| Compound | Case | Functional | Remark | Result |
|---|---|---|---|---|
| a-In–Ga–Zn–O with cation ratio In:Ga:Zn = 3:1:1 | O atom (bonded to 1 In, 1 Ga and 2 Zn; 2.54 Å from the defect) at interstitial H (charge +1; as a hydroxyl; nearest metals Ga at 2.4 Å, In at 2.6 Å, In at 2.7 Å, Zn at 2.8 Å and In at 3.0 Å) | r2SCAN | such values missed their lab check; a learned potential made the glass | oxygen-17 quadrupolar coupling C_Q -1.82 MHz; asymmetry ηQ of the quadrupole coupling tensor 0.80 |
| amorphous InGaZnO4 (cooled at 3 K/ps) | O atom (bonded to 2 Ga and 1 Zn; 2.94 Å from the defect) at an O vacancy holding one H (charge +1; as H on metal; the missing O was bonded to 1 In, 1 Ga and 1 Zn; nearest metals Zn at 1.8 Å, In at 2.0 Å, Ga at 2.5 Å, Ga at 3.3 Å and In at 3.7 Å) | r2SCAN | such values missed their lab check; a learned potential made the glass | oxygen-17 quadrupolar coupling C_Q -4.70 MHz; asymmetry ηQ of the quadrupole coupling tensor 0.74 |
| non-crystalline Ga-Zn oxide of metal composition Ga:Zn = 1:1 | O atom (bonded to 1 Ga and 3 Zn at 1.89 to 2.02 Å), defect-free, quenched sample 8 | r2SCAN | such values missed their lab check; a learned potential made the glass | oxygen-17 quadrupolar coupling C_Q -2.62 MHz; asymmetry ηQ of the quadrupole coupling tensor 0.48 |
| a-In–Ga–Zn–O with cation ratio In:Ga:Zn = 1:4:1 | O atom (bonded to 2 Ga and 1 Zn; 3.07 Å from the defect) at an O vacancy holding two H (charge +2; as one H on metal and a hydroxyl; the missing O was bonded to 3 Ga and 1 Zn; nearest metals Ga at 1.8 Å, Ga at 2.0 Å, Ga at 2.4 Å, Zn at 2.7 Å and Ga at 3.5 Å) | HSE06 on r2SCAN geometries | such values missed their lab check; a learned potential made the glass | oxygen-17 quadrupolar coupling C_Q 6.05 MHz |
| amorphous In-Ga oxide (In:Ga = 1:2) | O atom (neighbours Ga at 1.82 Å (which has 4 O), Ga at 1.89 Å (5 O), Ga at 1.99 Å (5 O); 2.56 Å from the defect) at interstitial H (charge -1; as H on metal; nearest metals Ga at 1.5 Å, Ga at 2.5 Å, Ga at 3.0 Å, Ga at 3.1 Å and Ga at 3.3 Å) | r2SCAN | such values missed their lab check; a learned potential made the glass; usually not the lowest form at this charge | oxygen-17 quadrupolar coupling C_Q 4.32 MHz; asymmetry ηQ of the quadrupole coupling tensor 0.31 |
| non-crystalline In-Zn oxide of metal composition In:Zn = 5:1 | O atom (bonded to 4 In; 3.68 Å from the defect) at interstitial H (charge -1; as a hydroxyl; nearest metals In at 2.4 Å, Zn at 2.5 Å, In at 2.7 Å, In at 2.9 Å and In at 2.9 Å) | LAK on r2SCAN geometries | such values missed their lab check; a learned potential made the glass; it may ionize in a larger cell; metals trap two of the electrons, and in HSE06 such forms are almost never as stable as charge +1 | oxygen-17 quadrupolar coupling C_Q 1.66 MHz |
| amorphous In-Ga-Zn oxide (In:Ga:Zn = 5:1:6) | O atom (bonded to 4 In; to 3 In without the defect; 2.74 Å from the defect) at an O vacancy holding two H (charge 0; as two H on metals; the missing O was bonded to 1 In and 2 Zn; nearest metals Zn at 1.9 Å, In at 2.1 Å, Zn at 2.1 Å, Zn at 2.8 Å and Zn at 3.0 Å) | LAK on r2SCAN geometries | such values missed their lab check; a learned potential made the glass; includes a lasting rearrangement of the glass | oxygen-17 quadrupolar coupling C_Q 2.99 MHz |
| non-crystalline In-Ga oxide of metal composition In:Ga = 1:1 | O atom (bonded to 2 In and 2 Ga; 3.81 Å from the defect) at interstitial H (charge -1; as H on metal; nearest metals Ga at 1.6 Å, In at 2.0 Å, Ga at 2.7 Å, In at 2.7 Å and Ga at 3.3 Å) | HSE06 on r2SCAN geometries | such values missed their lab check; a learned potential made the glass; usually not the lowest form at this charge | oxygen-17 quadrupolar coupling C_Q 3.84 MHz |